Computed values

bimolecular gas-phase exchange TaI5 + GeH4 → TaHI4 + GeH3I / ωB97M-V//ωB97X-D3(BJ) (remark: not checked against measurements) / enthalpy of activation at 298 K (singlet pathway, from separated reactants): 69.9 kJ/mol
gas-phase abstraction Ru(MeCp)2 + CH3 → Ru(cyclo[C(CH2)CHCHCHCH])(MeCp) + CH4 / PW6B95-D3(BJ)//ωB97X-D3(BJ) (remark: the same calculation in ωB97M-V missed its lab check on activation energies) / ΔH‡(298 K) relative to separated reactants on the doublet surface: 31.0 kJ/mol
protonolysis reaction BCl2OCH3(g) + CH3OH(g) → BCl(OCH3)2(g) + HCl(g) / PW6B95-D3(BJ)//ωB97X-D3(BJ) (remark: the same calculation in ωB97M-V missed its lab check on activation energies) / enthalpy of activation at 298 K (singlet pathway, from separated reactants): 24.3 kJ/mol
the gas-phase protolysis Ga(CH3)(OH)2 + H2O → Ga(OH)3 + CH4 / PW6B95-D3(BJ)//ωB97X-D3(BJ) (remark: the same calculation in ωB97M-V missed its lab check on activation energies) / enthalpy of activation at 298 K (singlet pathway, from separated reactants): 72.2 kJ/mol
abstraction TaCl5(g) + GeH3(g) → TaCl4(g) + GeH3Cl(g) / CCSD(T)//ωB97X-D3(BJ) (remark: the same calculation in ωB97M-V missed its lab check on activation energies; strong spin-orbit coupling is left out; its basis overbinds saddles with such heavy atoms, so the barrier is probably too low) / ΔH‡(298 K) relative to separated reactants on the doublet surface: -28.0 kJ/mol
abstraction HfCl4(g) + GeH3(g) → HfCl3(g) + GeH3Cl(g) / ωB97M-V//ωB97X-D3(BJ) (remark: this method missed its lab check on activation energies; the saddle lies below the separated products; a lower saddle may exist; strong spin-orbit coupling is left out) / ΔH‡(298 K) relative to separated reactants on the doublet surface: 64.0 kJ/mol
oxidative addition Pt(CH3)2(CO)(g) + CH3OH(g) → PtH(CH3O)(CH3)2(CO)(g) / PW6B95-D3(BJ)//ωB97X-D3(BJ) (remark: the same calculation in ωB97M-V missed its lab check on activation energies) / enthalpy of activation at 298 K (singlet pathway, from separated reactants): 111.0 kJ/mol
gas-phase protolysis Rh(Me-amd)(CO)2 + CH3SH → Rh(CH3S)(CO)2 + HMe-amd, HMe-amd: N,N'-dimethylacetamidine, Me-amd: N,N'-dimethylacetamidinate / PBE0-D3(BJ)//ωB97X-D3(BJ) (remark: the same calculation in ωB97M-V missed its lab check on activation energies; the saddle lies below the separated products) / enthalpy of activation at 298 K (singlet pathway, from separated reactants): 12.9 kJ/mol